First-principles data

bare monoclinic HfO2(-111), C atom (in C6H18N3Sn; bonded to 3 H and N; C-N 1.45 Å) of the adsorbed product of the step Sn(NMe2)4 → Sn(NMe2)3* + NMe2*, coverage 0.76 per nm² by PBEsol ΔSCF on r2SCAN+rVV10 geometries (remark: not checked against measurements; the product may have lower forms) -> C 1s binding energy shift with respect to C bound to 3 H and one N in gas-phase TDMASn -0.29 eV
HZO (Pc), Ta–Mg complex (Ta_Hf–Mg_Hf), polar orthorhombic phase, Hf and Zr in alternate (001) planes, charge 0, spin 1/2, about C1 symmetry, nucleus: Mg with 6 O at 2.08 to 2.29 Å, part of the defect, 2.1 Å from the atom with the most spin by HSE06 (remark: the isotropic part lacks core polarization) -> magnesium-25 hyperfine interaction along the principal axis of weakest coupling 2.25 MHz, principal value of A(²⁵Mg) with the second-largest magnitude 2.99 MHz, largest-magnitude principal value of the ²⁵Mg hyperfine tensor 3.03 MHz
the aqueous equilibrium [Cu(H2O)6]²⁺ + C7H6N2 ⇌ [Cu(C7H6N2)(H2O)5]²⁺ + H2O, ligand, in any protonation state: benzimidazole by ωB97M-V/SMD//B3LYP-D4 with no outer waters (remark: this method missed its lab check; the method's mean absolute error on like measurements is 9.3 log units) -> decadic logarithm of the complexation constant at 25 °C 4.9, ΔrG⦵(25 °C) -28.1 kJ/mol
reaction Ni(CH3C(CH2)CH3)Cl* → NiCl* + CH3C(CH2)CH3* on Al-terminated NiAl(100) by harmonic transition-state theory on r2SCAN+rVV10//rev-vdW-DF2 (remark: the same calculation in rev-vdW-DF2 missed its lab check on barriers; the barrier may be too low, as DFT didn't follow the whole path) -> log10 of the reverse rate constant in s⁻¹ at 300 °C, per site at unit coverages 6.4
cyclo[CCCH2CH2CCHCH2CH]_ads → cyclo[CCCH2CH2CCCH2CH]_ads + H_ads at the iridium (100) surface by r2SCAN+rVV10//rev-vdW-DF2 (remark: the same calculation in rev-vdW-DF2 missed its lab check) -> transition-state energy relative to the adsorbed reactant 0.13 eV
gaseous CrO2H(OiPr), name: hydrido(isopropoxo)dioxochromium by binary-encounter-Bethe (BEB) theory on G0W0 levels//ωB97X-D3(BJ) (remark: not checked against measurements) -> kiz (Maxwellian, Te = 2 eV) 1.7e-16 m³/s, kiz (Maxwellian, Te = 3 eV) 1.9e-15 m³/s, kiz (Maxwellian, Te = 5 eV) 1.6e-14 m³/s, kiz (Maxwellian, Te = 10 eV) 9.6e-14 m³/s
cobalt disilicide (Fm-3m), fluorite-type structure, in shear on (111) along [1-10], other stresses relaxed by r2SCAN (remark: past the first instability in r2SCAN) -> lowest Christoffel eigenvalue ρv² over all propagation directions at 14% shear strain 21.4 GPa, lowest Christoffel eigenvalue ρv² over all propagation directions at 21% shear strain 43.0 GPa, lowest Christoffel eigenvalue ρv² over all propagation directions at 35% shear strain 19.3 GPa
4H-SiC/SiO2 heterostructure formed on the polar faces, interstitial H (charge +1; 1.1 Å into the amorphous SiO2 from the interface at the Si face (0001) of 4H-SiC; nearest its centre are H at 0.0 Å, C at 1.1 Å and H at 1.8 Å) in a stack by PBEsol on HSE06 geometries (remark: atoms' shifts narrowly missed their lab check; one small model of the interface) -> initial-state C 1s BE with the defect minus that without it, for one atom 1.1 Å from the defect center -0.05 eV, initial-state ΔBE(Si 2p) due to the defect (single atom, lower ΔBE of 2 site types 2.5 Å from defect center) 0.53 eV, initial-state Si 2p core-level shift (CLS) in binding energy due to the defect for a single atom at 2.5 Å from its centre (higher in value of 2 inequivalent sites there) 0.60 eV, initial-state C 1s BE with the defect minus that without it, for one atom 2.8 Å from the defect center 1.60 eV, initial-state O 1s BE with the defect minus that without it, for one atom 2.8 Å from the defect center 0.24 eV, initial-state Si 2p BE with the defect minus that without it, for one atom 2.9 Å from the defect center 1.09 eV
cobalt (P6_3/mmc), in tension along [2-1-13], other stresses relaxed by PBEsol -> transverse strain along [01-10] at 1% tensile strain -0.2 %, transverse strain along [01-10] at 2.5% tensile strain -0.5 %, transverse strain along [01-10] at 5% tensile strain -0.9 %, transverse strain along [01-10] at 7.5% tensile strain -0.9 %
elementary step Pt(CH3)F5* + * → PtF5* + CH3* on Pt(111) by r2SCAN+rVV10//rev-vdW-DF2 (remark: this method puts whole depositions too far uphill) -> ΔrE for separately adsorbed species -0.01 eV
a shorted capacitor of wurtzite Al0.75Y0.25N (0001) between B-ended ZrB2(0001) electrodes, 8 cation planes thick, ordered alloy with zigzag chains of the rarer cation, AlB2-type ZrB2 strained to fit the film, abrupt single-domain model by RPBE on r2SCAN+rVV10 geometries (remark: the same calculation in r2SCAN+rVV10 missed its lab check; the electrode is strained by up to 5.6%; includes any change in the interface's bonding) -> ΔφBn on switching P from pointing toward the electrode to pointing away from it -0.98 eV
Ga-Zn-O in the amorphous phase (Ga:Zn at. ratio 2:1), Zn atom (bonded to 4 O; 3.27 Å from the defect) at an O vacancy (charge +2; the missing O was bonded to 2 Ga and 1 Zn; nearest metals Zn at 2.4 Å, Ga at 2.5 Å, Ga at 2.8 Å, Ga at 2.9 Å and Zn at 3.3 Å) by HSE06 on r2SCAN geometries (remark: such values missed their lab check; a learned potential made the glass) -> ⁶⁷Zn NQCC (C_Q) 22.6 MHz
germanium (Fd-3m), Na interstitial at the 90° Shockley partial dislocation, Burgers vector 1/6⟨112⟩, line along ⟨110⟩, glide plane (111), core structure: glide set, with the double-period reconstruction, one defect per 16.1 Å of line by dielectric-dependent r2SCAN hybrid on r2SCAN geometries (remark: the same calculation in r2SCAN missed its lab check in Si; an electronic state is unsure) -> dislocation binding energy of the defect with charge +1, positive if attractive 1.04 eV
a single Mn adatom on Mo(211) by r2SCAN+rVV10 (remark: the slab's magnetism may be an artefact) -> energy change on exchange with a surface atom 0.605 eV
amorphous phase of In-Ga-Zn-O with 1:4:1 cation stoichiometry, Ga atom (bonded to 4 O at 1.82 to 1.96 Å), defect-free, quenched sample 7 by r2SCAN (remark: such values missed their lab check; a learned potential made the glass) -> ⁷¹Ga quadrupole coupling C_Q (eQV_zz/h) -25.7 MHz, asymmetry ηQ of the quadrupole coupling tensor 0.66
substrate-free Hf0.5Zr0.5O2 film 6 cation layers thick, cut parallel to the (111) plane of the monoclinic P21/c crystal, Hf and Zr in alternate planes, bare, doped with 2 La for Hf and 1 O vacancy per 49 Å² cell, dopants in the second cation layer by LDA on r2SCAN+rVV10 geometries (remark: not checked against measurements) -> La dopant formation energy with hexagonal La2O3 as source and monoclinic HfO2 as sink 0.066 eV per La, doping-induced change in the vacuum level difference (dopant-side surface minus opposite surface) -0.66 eV
niobium trialuminide (I4/mmm), D022 structure, in tension along [101], other stresses relaxed by r2SCAN -> volume strain εV in tension at ε = 15% 9.8 %, volume strain εV in tension at ε = 17.5% 10.9 %, volume strain εV in tension at ε = 20% 11.7 %
gaseous GeCl2(NHMe2), name: dichloro(dimethylamine)germanium by binary-encounter-Bethe (BEB) theory on G0W0 levels//ωB97X-D3(BJ) (remark: not checked against measurements) -> 70 eV total electron ionisation (EI) cross-section 19.5 Å², 100 eV total electron ionisation (EI) cross-section 18.6 Å², 200 eV total electron ionisation (EI) cross-section 14.3 Å², 500 eV total electron ionisation (EI) cross-section 8.15 Å², 1000 eV total electron ionisation (EI) cross-section 4.88 Å²
In-Zn-O in the amorphous phase (In:Zn at. ratio 2:1), O atom (of a hydroxyl; neighbours In at 2.17 Å (which has 6 O), In at 2.20 Å (6 O); H at 0.972 Å; 0.97 Å from the defect) at interstitial H (charge -1; as a hydroxyl; nearest metals In at 2.4 Å, In at 2.6 Å, Zn at 2.7 Å, Zn at 2.7 Å and In at 2.8 Å) by r2SCAN (remark: such values missed their lab check; a learned potential made the glass; it may ionize in a larger cell; metals trap two of the electrons, and in HSE06 such forms are almost never as stable as charge +1) -> ¹⁷O C_Q -5.53 MHz, asymmetry ηQ of the quadrupole coupling tensor 0.55
hafnium nitride (Fm-3m), freestanding NW (wire axis ∥ [110], D = 1.28 nm), 36 atoms per repeat, as Hf18N18, 300 K, current along the wire, by projection on atomic spheres by r2SCAN (remark: magnetic here, unlike the bulk, perhaps spuriously; another spin state competes) -> fraction of the ballistic conductance carried by undercoordinated atoms 59.0 %
the reaction CH3OH* → CH2OH* + H* on Ru(10-15) precovered with 1.8 (EtCp) per nm², 1.69 nm² cell by harmonic transition-state theory on rev-vdW-DF2 (remark: this method missed its lab check on clean surfaces' barriers; any barrier to entering the layer is left out) -> common logarithm of the reaction probability per surface collision from the gas phase at 300 °C, layer blocking not included -1.3
β-ZrF4(100) with one added ZrF4 unit, ligand transfer F* + SiCl4 → Cl* + SiFCl3, which hands Cl to the added Zr atom (originally bonded to 6 F; already with 2 Cl in place of as many F), 1.54 nm² cell by ωB97M-V//r2SCAN+rVV10 (remark: r2SCAN+rVV10 missed its lab check on barriers; the product has a lower form) -> effective barrier including desorption, defined as the largest rise from any state to a later state 1.12 eV
AbA-BcB-AbA-BcB-CaC-AbA-stacked 6L WSe2, sites lettered from the bottom, anions in capitals by optB86b-vdW (remark: not checked against measurements) -> average electrostatic potential at the atoms of layer 2 relative to those of layer 1 (layers numbered from the bottom) -39.2 mV, average electrostatic potential at the atoms of layer 3 relative to those of layer 2 (layers numbered from the bottom) 47.8 mV, average electrostatic potential at the atoms of layer 4 relative to those of layer 3 (layers numbered from the bottom) -49.5 mV, average electrostatic potential at the atoms of layer 5 relative to those of layer 4 (layers numbered from the bottom) -50.8 mV, average electrostatic potential at the atoms of layer 6 relative to those of layer 5 (layers numbered from the bottom) -58.5 mV
hexagonal lanthana, C dopant on an O site (C_O), net spin 0 μB at charge +4 and 1 μB at charge +3, in a metastable form at charge +3 by HSE06 + one-dimensional multiphonon theory (remark: it has rearranged away from the named sites; one charge is never the lowest (negative U); an unsure charge correction; from an extrapolated curve; near or past the s-wave limit, so it only shows fast capture; depends on where the coupling is taken; such values missed their lab check badly, and real capture can be far faster) -> σn(T = 300 K) for direct multiphonon capture of an electron at a defect of charge +4 3.1e-14 cm², σn(T = 150 K) for direct multiphonon capture of an electron at a defect of charge +4 2.8e-14 cm², σn(T = 450 K) for direct multiphonon capture of an electron at a defect of charge +4 3.8e-14 cm², direct multiphonon rate coefficient for electron capture at T = 300 K into the defect with initial charge q = +4 3.6e-07 cm³/s, apparent activation energy for thermally activated electron capture, from σn(T) near 300 K, capture at charge +4 0.01 eV